DFT results

When the ZrCuGe₂ (112) surface (#129) is calculated with DFT (r2SCAN), the surface energy is 1.54 J/m².